Computed values

Mg4AsCl5 (space group P-62m); PBEsol; lattice parameter a: 7.482 Å; c-axis length: 5.139 Å; crystal density: 2.329 g cm⁻³; average nearest-neighbour interatomic distance: 2.518 Å
AuCuSn8 (space group C222), -1.6% uniaxial strain along [010]; PBE; lattice parameter a: 6.587 Å; lattice constant b: 11.64 Å; c-axis length: 6.619 Å; crystal density: 7.920 g cm⁻³; average nearest-neighbour interatomic distance: 2.820 Å; shortest Sn–X distance (X in the first shell): 2.805 Å
Ca₃GeS (space group Imma, #74); r2SCAN; lattice parameter a: 7.288 Å; lattice constant b: 10.74 Å; c-axis length: 7.263 Å; crystal density: 2.628 g cm⁻³; average nearest-neighbour interatomic distance: 2.774 Å; minimum nearest-neighbour distance for Ca: 2.703 Å
In₃AlAs₂P₂ (space group Amm2, #38); PBE; lattice parameter a: 4.217 Å; lattice constant b: 8.403 Å; c-axis length: 11.91 Å; crystal density: 4.591 g cm⁻³; average nearest-neighbour interatomic distance: 2.525 Å